* HgBeTe₂ (Pna2₁, no. 33): r2SCAN+rVV10 highest phonon frequency ω_max 467 cm-1, highest LO phonon frequency at Γ 465 cm-1, average phonon frequency 178 cm-1, first-moment Debye temperature 341 K, max. phononic bandgap width 246 cm-1, ZPE 33.1 meV per atom
* LiGeNbO₅ (Pnma, no. 62): r2SCAN meta-GGA highest phonon frequency ω_max 980 cm-1, highest LO phonon frequency at Γ 980 cm-1, average phonon frequency 393 cm-1, first-moment Debye temperature 753 K, max. phononic bandgap width 143 cm-1, ZPE 73.0 meV per atom
* CaAl₄Te₇ (Pmn2₁, no. 31): r2SCAN+rVV10 highest phonon frequency ω_max 364 cm-1, average phonon frequency 162 cm-1, first-moment Debye temperature 310 K, max. phononic bandgap width 87 cm-1, ZPE 30.1 meV per atom, constant-volume specific heat capacity at 298 K 0.268 J/g·K
* NiPtSi2 (P21/m): r2SCAN meta-GGA highest phonon frequency ω_max 431 cm-1, average phonon frequency 230 cm-1, first-moment Debye temperature 441 K, max. phononic bandgap width 0 cm-1, ZPE 42.7 meV per atom, constant-volume specific heat capacity at 298 K 0.286 J/g·K
* Ru₂Al₃ (I4/mmm, no. 139): r2SCAN meta-GGA highest phonon frequency ω_max 432 cm-1, average phonon frequency 261 cm-1, first-moment Debye temperature 500 K, max. phononic bandgap width 23 cm-1, ZPE 48.5 meV per atom, constant-volume specific heat capacity at 298 K 0.382 J/g·K
* RbIn₃Cr₂O₈(OH)₆ (R3̄m, no. 166): r2SCAN meta-GGA highest phonon frequency ω_max 3641 cm-1, highest LO phonon frequency at Γ 3638 cm-1, average phonon frequency 667 cm-1, first-moment Debye temperature 1279 K, max. phononic bandgap width 2561 cm-1, ZPE 124.0 meV per atom
* Ba₅(BO₃)₃F (Pnma, no. 62): r2SCAN meta-GGA highest phonon frequency ω_max 1311 cm-1, highest LO phonon frequency at Γ 1311 cm-1, average phonon frequency 400 cm-1, first-moment Debye temperature 767 K, max. phononic bandgap width 285 cm-1, ZPE 74.4 meV per atom
* NaInO₂ (R3̄m, no. 166): r2SCAN meta-GGA highest phonon frequency ω_max 552 cm-1, highest LO phonon frequency at Γ 552 cm-1, average phonon frequency 294 cm-1, first-moment Debye temperature 564 K, max. phononic bandgap width 8 cm-1, ZPE 54.7 meV per atom
* CuAlSiSe₄ (I4̄, no. 82): r2SCAN meta-GGA highest phonon frequency ω_max 443 cm-1, highest LO phonon frequency at Γ 436 cm-1, average phonon frequency 200 cm-1, first-moment Debye temperature 384 K, max. phononic bandgap width 110 cm-1, ZPE 37.2 meV per atom
* CaV₂O₄ (C222₁, no. 20): r2SCAN+U highest phonon frequency ω_max 656 cm-1, highest LO phonon frequency at Γ 652 cm-1, average phonon frequency 367 cm-1, first-moment Debye temperature 705 K, max. phononic bandgap width 0 cm-1, ZPE 68.3 meV per atom
* LiBaZr₂F₁₁ (I4/m, no. 87): r2SCAN meta-GGA highest phonon frequency ω_max 620 cm-1, highest LO phonon frequency at Γ 619 cm-1, average phonon frequency 286 cm-1, first-moment Debye temperature 548 K, max. phononic bandgap width 12 cm-1, ZPE 53.1 meV per atom
* Mg₂CrWO₆ (P1, no. 1): r2SCAN+U highest phonon frequency ω_max 806 cm-1, highest LO phonon frequency at Γ 803 cm-1, average phonon frequency 392 cm-1, first-moment Debye temperature 753 K, max. phononic bandgap width 56 cm-1, ZPE 73.0 meV per atom
* Sc(NH₃)Br₃ (P1̄, no. 2): r2SCAN+rVV10 highest phonon frequency ω_max 3494 cm-1, highest LO phonon frequency at Γ 3494 cm-1, average phonon frequency 764 cm-1, first-moment Debye temperature 1465 K, max. phononic bandgap width 1704 cm-1, ZPE 142.0 meV per atom
* AgNiInF₆ (P3̄1c, no. 163): r2SCAN+U highest phonon frequency ω_max 491 cm-1, highest LO phonon frequency at Γ 491 cm-1, average phonon frequency 247 cm-1, first-moment Debye temperature 473 K, max. phononic bandgap width 52 cm-1, ZPE 45.9 meV per atom
* Sr₅CaTe₆ (C2/m, no. 12): r2SCAN+rVV10 highest phonon frequency ω_max 184 cm-1, highest LO phonon frequency at Γ 184 cm-1, average phonon frequency 102 cm-1, first-moment Debye temperature 196 K, max. phononic bandgap width 0 cm-1, ZPE 19.0 meV per atom
* Ba₂MgP₂ (Ibam, no. 72): r2SCAN+rVV10 highest phonon frequency ω_max 343 cm-1, highest LO phonon frequency at Γ 343 cm-1, average phonon frequency 163 cm-1, first-moment Debye temperature 313 K, max. phononic bandgap width 0 cm-1, ZPE 30.3 meV per atom